Computed values

F-43m GaSb(110) on R-3m Sr3P2O8(01-12) was studied in r2SCAN+rVV10 with HSE06 band edges, where its valence band discontinuity ΔEv (positive if higher in GaSb) equals 3.73 eV and its conduction band discontinuity ΔEc (positive if higher in GaSb) equals -3.19 eV.
Within r2SCAN+rVV10 with HSE06 band edges, Sr2NI(0001) [R-3m] on a Ge(100) [Fd-3m] substrate is found to have a valence band discontinuity ΔEv (positive if higher in Sr2NI) of -1.71 eV and a conduction band discontinuity ΔEc (positive if higher in Sr2NI) of 0.423 eV.
an Ag(100) [Fm-3m] contact on LaP(100) [Fm-3m] was studied in r2SCAN+rVV10 with HSE06 band edges (remark: this method failed a lab check: a barrier's change between two metals on one substrate), where its ΦBn equals -0.419 eV and its ΦBp equals 0.493 eV.
Within r2SCAN+rVV10, the TeO2(110) [P4_12_12]/HfSe2(0001) [P-3m1] interface is found to have an ideal work of separation of 0.206 J/m2, a shortest interfacial contact distance of 3.28 Å and an interfacial dipole of 0.0274 eV.
Within r2SCAN+rVV10, the Ir2P(111) [Fm-3m]/RuGa2(001) [Fddd] interface is found to have a shortest interfacial contact distance of 2.46 Å and an interfacial dipole of 0.686 eV.
Within r2SCAN+rVV10, the Cu(110) [Fm-3m]/Ta3I7(001) [Cmce] interface (remark: this method failed a lab check: work of separation) is found to have an ideal work of separation of 0.516 J/m2.
PdSe2/PtSSe bilayer was studied in r2SCAN+rVV10 with HSE06 band edges (remark: this method failed a lab check: barrier for holes), where its valence band discontinuity ΔEv (positive if higher in PtSSe) equals -0.0343 eV.
Within r2SCAN+rVV10, the SrPd2(110) [Fd-3m]/TaN(100) [Fm-3m] interface is found to have an ideal work of separation of 1.98 J/m2, a shortest interfacial contact distance of 2.19 Å and a work function difference (SrPd2 minus TaN) of 0.724 eV.
the Sn(100) [I4_1/amd]/Ta2AlC(0001) [P6_3/mmc] interface, coincidence cell 2 was studied in r2SCAN+rVV10, where its ideal work of separation equals 3.29 J/m2, its shortest interfacial contact distance equals 2.79 Å and its work function difference (Sn minus Ta2AlC) equals -1.06 eV.
Within r2SCAN with HSE06 band edges, Hf3Ni on an a-HfSiO4 substrate (remark: a learned potential made the glass; doubtful) is found to have a ΦBp of 4.77 eV.
Within r2SCAN+rVV10 with HSE06 band edges, Cmc21 Ge2ON2(100) on R-3m RbHoO2(0001) (remark: 4f levels left out) is found to have a valence band discontinuity ΔEv (positive if higher in Ge2ON2) of -1.68 eV and a conduction band discontinuity ΔEc (positive if higher in Ge2ON2) of -2.29 eV.
the ZrC(100)/single-layer α-In2Se3 (tetrahedral In down) junction was studied in r2SCAN+rVV10 with HSE06 band edges (remark: this method failed a lab check: a barrier's change between two contacts, against spectra), where its ΦBn equals 0.178 eV and its ΦBp equals 1.36 eV.
Within r2SCAN+rVV10 with HSE06 band edges, WSeS/ZrSSe bilayer (remark: this method failed a lab check: barrier for holes) is found to have a valence band discontinuity ΔEv (positive if higher in ZrSSe) of -0.397 eV.
In0.1875Ga0.8125As/AlP0.625Sb0.375 on AlP0.625Sb0.375(001) was studied in HSE06 + SOC, where its conduction band discontinuity ΔEc (positive if higher in AlP0.625Sb0.375) equals 0.232 eV, its valence band discontinuity ΔEv (positive if higher in In0.1875Ga0.8125As) equals 0.182 eV, its calculated Eg(In0.1875Ga0.8125As) equals 0.985 eV and its calculated Eg(AlP0.625Sb0.375) equals 1.40 eV.
Within HSE06 + SOC, the Ga0.3125Al0.6875N/GaN interface (substrate: Ga0.3125Al0.6875N(10−10)) is found to have a conduction band discontinuity ΔEc (positive if higher in GaN) of -0.742 eV, a calculated Eg(Al0.6875Ga0.3125N) of 4.77 eV and a calculated Eg(GaN) of 3.41 eV.
the a-Mg0.8Tb0.2O1.1/4H-SiC insulator-semiconductor interface was studied in r2SCAN (remark: a learned potential made the glass), where its dielectric film density equals 4.43 g/cm³ and its electronic contribution to the insulator's dielectric constant equals 3.20.
Ca2(O2)F2 in C2/m was studied in r2SCAN+rVV10, where its modulus of rigidity (G) equals 46 GPa and its tensile modulus equals 118 GPa.
SrAuGa in Imm2 was studied in r2SCAN, where its magnetic moment per atom equals 0.0 μB per atom.
Within HSE06 + SOC, the In0.25Al0.0625Ga0.6875As/In0.25Ga0.75As0.3125P0.6875 interface (substrate: AlAs0.875P0.125(001)) is found to have a conduction band discontinuity ΔEc (positive if higher in In0.25Ga0.75As0.3125P0.6875) of 0.327 eV, a valence band discontinuity ΔEv (positive if higher in In0.25Al0.0625Ga0.6875As) of 0.343 eV, a calculated Eg(In0.25Al0.0625Ga0.6875As) of 1.06 eV and a calculated Eg(In0.25Ga0.75As0.3125P0.6875) of 1.73 eV.
ZnO(11-20) [P6_3mc] on an InVO4(011) [Cmcm] substrate was studied in r2SCAN+rVV10 with HSE06 band edges, where its valence band discontinuity ΔEv (positive if higher in ZnO) equals 1.13 eV and its conduction band discontinuity ΔEc (positive if higher in ZnO) equals -1.00 eV.
KNiF3(100) [Pm-3m] on an InP(100) [F-43m] substrate was studied in r2SCAN+rVV10 with HSE06 band edges, where its valence band discontinuity ΔEv (positive if higher in KNiF3) equals -2.00 eV and its conduction band discontinuity ΔEc (positive if higher in KNiF3) equals 2.87 eV.
LaOBr on GaS was studied in r2SCAN+rVV10 with HSE06 band edges (remark: this method failed a lab check: barrier for holes), where its valence band discontinuity ΔEv (positive if higher in GaS) equals 1.09 eV.
Within r2SCAN, rhombohedral Np2Rh3As in R-3m is found to have a formation energy from the elements of -0.8 eV/atom.
Within r2SCAN+rVV10 with HSE06 band edges, R-3m SrCN2(01-12) on P42/mnm GeO2(110), fit 2 is found to have a valence band discontinuity ΔEv (positive if higher in SrCN2) of 1.71 eV and a conduction band discontinuity ΔEc (positive if higher in SrCN2) of 2.37 eV.
Within r2SCAN+rVV10 with HSE06 band edges, OsP2(101) [Pnnm] on a ZnGeAs2(100) [I-42d] substrate is found to have a valence band discontinuity ΔEv (positive if higher in OsP2) of -0.0288 eV and a conduction band discontinuity ΔEc (positive if higher in OsP2) of 0.327 eV.
the Li2Te(110) [Fm-3m]/CuInSe2(110) [I-42d] interface was studied in r2SCAN+rVV10, where its ideal work of separation equals 0.396 J/m2, its shortest interfacial contact distance equals 2.66 Å and its interfacial dipole equals -0.670 eV.
The (101) surface of Cu3GeTe4 in I-42m was studied in r2SCAN+rVV10, where its electron work function equals 5.1 eV.
the SnSe2(0001) [P-3m1]/Ba5Ta4O15(0001) [P-3m1] interface was studied in r2SCAN+rVV10, where its ideal work of separation equals 0.297 J/m2, its shortest interfacial contact distance equals 3.35 Å and its interfacial dipole equals 0.407 eV.
Within r2SCAN+rVV10, the NiS(10-11) [R3m]/CaGa4O7(100) [C2/c] interface is found to have a shortest interfacial contact distance of 1.94 Å and an interfacial dipole of -0.505 eV.
Within r2SCAN, ScSi on a SiGe(001) substrate is found to have an interfacial energy of 1.16 J/m2.
Fe3Co2In3 in R3m was studied in r2SCAN, where its atomic volume equals 15 Å3/atom.
Fm-3m Pt(100) on Fd-3m SrPd2(100), fit 2 was studied in r2SCAN+rVV10, where its ideal work of separation equals 3.47 J/m2, its shortest interfacial contact distance equals 2.73 Å and its work function difference (Pt minus SrPd2) equals 1.99 eV.